DFT results

## dissociation of adsorbed H2 into 2 adsorbed H on Si-terminated tetragonal MoSi2(112) precovered with Cl at 8.1 atoms/nm², 1.24 nm² of surface per periodic cell
RPBE//rev-vdW-DF2 results
remark: the layer has a lower arrangement that the search missed; the surface itself rearranges; counts from the reactant's rearranged layer; may include a further rebuilding of the surface; DFT didn't follow the whole path; it binds differently on the clean surface
coverage-induced shift of the transition-state energy from its clean-surface value, both relative to the gas phase: 0.39 eV

## the reaction N2O* → NO* + N* on Mo(110) precovered with 2.7 CH2CHCH2 per nm², 1.12 nm² cell
rev-vdW-DF2 results
remark: this method missed its lab check on clean surfaces' barriers; the clean surface's value is doubtful
coverage-induced shift of the transition-state energy from its clean-surface value, both relative to the gas phase: -0.24 eV

## the reaction SiHCl3* → SiHCl2* + Cl* on Si-terminated tetragonal WSi2(112) precovered with 12.9 O per nm², 1.24 nm² cell
rev-vdW-DF2 results
remark: this method missed its lab check on clean surfaces' barriers; the surface itself rearranges; may include a further rebuilding of the surface; the barrier may be too low, as DFT didn't follow the whole path; it binds differently on the clean surface
coverage-induced shift of the transition-state energy from its clean-surface value, both relative to the gas phase: 0.76 eV

## dissociation of adsorbed (CH3)3CNH2 to adsorbed CH3C(CH2)(CH3)NH2 and H on Ru(0001) with 2.5 preadsorbed acetylacetonate ligands per nm², 1.59 nm² cell, acac: acetylacetonate
rev-vdW-DF2 results
remark: this method missed its lab check on clean surfaces' barriers; the clean surface's cell may differ in width
coverage-induced shift of the transition-state energy from its clean-surface value, both relative to the gas phase: 0.41 eV

## the reaction SiH3Cl* → SiH2Cl* + H* on Ni/Si-terminated NiSi(111) precovered with 1.9 Me-amd per nm², 1.54 nm² cell, Me-amd: N,N'-dimethylacetamidinate
optB88-vdW//rev-vdW-DF2 results
remark: the same calculation in rev-vdW-DF2 missed its lab check on clean surfaces' barriers; the layer rearranges into a higher form than its reference, and a lower one may exist; the search may have missed a lower arrangement of the layer; the barrier may be too low, as DFT didn't follow the whole path; getting through the layer probably has a higher barrier; the clean surface's cell may differ in width; the clean surface's value is doubtful; it binds differently on the clean surface
coverage-induced shift of the transition-state energy from its clean-surface value, both relative to the gas phase: -0.15 eV

## reaction Al(CH3)3* → Al(CH3)2* + CH3* on Al-terminated θ-CuAl2(001) precovered with 2.2 Me-amd per nm², 1.83 nm² cell, Me-amd: N,N'-dimethylacetamidinate
optB88-vdW//rev-vdW-DF2 results
remark: the same calculation in rev-vdW-DF2 missed its lab check on clean surfaces' barriers; the layer has a lower arrangement that the search missed; the clean surface's cell may differ in width
coverage-induced shift of the transition-state energy from its clean-surface value, both relative to the gas phase: -0.07 eV

## the reaction Rh(cod)(Cp)* → Rh(Cp)* + cod* on Rh(111) precovered with 7.6 CO per nm², 1.57 nm² cell, cod: 1,5-cyclooctadiene
RPBE//rev-vdW-DF2 results
remark: the barrier may be too high, as the path starts above the reactants' lowest state; DFT didn't follow the whole path; the clean surface's value is doubtful
coverage-induced shift of the transition-state energy from its clean-surface value, both relative to the gas phase: 1.05 eV

## reaction CH3OH* → CH3* + OH* on Ir(211) precovered with 1.6 hfac per nm², 1.82 nm² cell, hfac: hexafluoroacetylacetonate
RPBE//rev-vdW-DF2 results
remark: the clean surface's cell may differ in width
coverage-induced shift of the transition-state energy from its clean-surface value, both relative to the gas phase: -0.39 eV

## reaction Ti(N(CH3)2)4* + H* → Ti(N(CH3)2)3* + HN(CH3)2* on Si-terminated C54-TiSi2(111) precovered with 13.2 H per nm², 1.82 nm² of surface per periodic cell
rev-vdW-DF2 results
remark: this method missed its lab check on clean surfaces' barriers; the layer has a lower arrangement that the search missed; the surface itself rearranges; the layer rearranges into a lower form than its reference; the search may have missed a lower arrangement of the layer; may include a further rebuilding of the surface; the clean surface was searched harder than the layer; the clean surface's cell may differ in width; the clean surface's value is doubtful
coverage-induced shift of the transition-state energy from its clean-surface value, both relative to the gas phase: 0.90 eV

## the reaction Ta(CH3)3Cl2* → Ta(CH3)3Cl* + Cl* on Si-terminated TaSi2(10-12) precovered with 13.8 H per nm², 1.53 nm² cell
rev-vdW-DF2 results
remark: this method missed its lab check on clean surfaces' barriers; the surface itself rearranges; it binds differently on the clean surface
coverage-induced shift of the transition-state energy from its clean-surface value, both relative to the gas phase: 1.41 eV

## reaction Ru(EtCp)2* → Ru(cyclo[C(CHCH3)CHCHCHCH])(EtCp)* + H* on Al-terminated RuAl(100) precovered with 13.6 H per nm², 1.61 nm² of surface per periodic cell
optB88-vdW//rev-vdW-DF2 results
remark: the same calculation in rev-vdW-DF2 missed its lab check on clean surfaces' barriers; it binds differently on the clean surface
coverage-induced shift of the transition-state energy from its clean-surface value, both relative to the gas phase: -1.12 eV

## reaction Ni(CH2CHCH2)2* → Ni(CH2CHCH2)* + CH2CHCH2* on Ni-terminated δ-Ni2Si(100) (axes b < a < c) precovered with 5.7 Cl per nm², 1.05 nm² of surface per periodic cell
optB88-vdW//rev-vdW-DF2 results
remark: the same calculation in rev-vdW-DF2 missed its lab check on clean surfaces' barriers; the saddle has no imaginary mode on a rigid slab; close to its periodic image, so may depend on the cell's size; it binds differently on the clean surface
coverage-induced shift of the transition-state energy from its clean-surface value, both relative to the gas phase: 1.38 eV

## SiCl2* → SiCl* + Cl* on N-precovered, Si-terminated Mo3Si(110) (14.8 N/nm²), 1.35 nm² of surface per periodic cell
rev-vdW-DF2 results
remark: this method missed its lab check on clean surfaces' barriers; the layer has a lower arrangement that the search missed; the surface itself rearranges; may include a further rebuilding of the surface
coverage-induced shift of the transition-state energy from its clean-surface value, both relative to the gas phase: 0.08 eV

## reaction Ni(iPr-amd)2* → Ni(CH3CH(CH3)NC(CH3)NC(CH3)CH3)(iPr-amd)* + H* on Al/Ni-terminated NiAl(110) precovered with 21.9 Ni per nm², 1.64 nm² cell, iPr-amd: N,N'-diisopropylacetamidinate
rev-vdW-DF2 results
remark: this method missed its lab check on clean surfaces' barriers; the program warned about an electronic state; the clean surface was searched harder than the layer; it binds differently on the clean surface
coverage-induced shift of the transition-state energy from its clean-surface value, both relative to the gas phase: -2.52 eV

## reaction Co(iPr-dad)2* → Co(CH3CH(CH3)NCHCNCH(CH3)CH3)(iPr-dad)* + H* on Co/Si-terminated CoSi(100) precovered with 0.6 iPr-dad per nm², 1.56 nm² cell, iPr-dad: 1,4-diisopropyl-1,4-diazabutadiene
RPBE//rev-vdW-DF2 results
coverage-induced shift of the transition-state energy from its clean-surface value, both relative to the gas phase: 0.50 eV

## reaction PtCl2(CO)2* → PtCl2(CO)* + CO* on Si-terminated PtSi(011) (axes b < a < c) precovered with 5.7 I per nm², 1.58 nm² of surface per periodic cell
optB88-vdW//rev-vdW-DF2 results
remark: the same calculation in rev-vdW-DF2 missed its lab check on clean surfaces' barriers; the surface itself rearranges; the layer rearranges into a higher form than its reference, and a lower one may exist; getting through the layer probably has a higher barrier; only an estimate, as no saddle converged; it binds differently on the clean surface; the clean surface's value is doubtful
coverage-induced shift of the transition-state energy from its clean-surface value, both relative to the gas phase: 2.37 eV